First-principles data

Ga₂AsBi (R3m), Te incorporated on the As sublattice, 1 out of 13
functional: DFT-LDA
density of states within about 0.4 eV of the Fermi level: 0.130 states/eV per atom